Calculated properties

| Compound | Space group | Case | Method | ²⁷Al CQ [MHz] | Spin density integrated over the atom's Voronoi cell [electrons] |
|---|---|---|---|---|---|
| wurtzite AlN | P63mc | Os on Al's site, charge +3, spin 1, about C3v symmetry, nucleus: Al with 4 N at 1.85 to 2.00 Å, 3.21 Å from the atom with the most spin, mean of 6 alike | PBEsol on HSE06 geometries | 11.7 | 0.012 |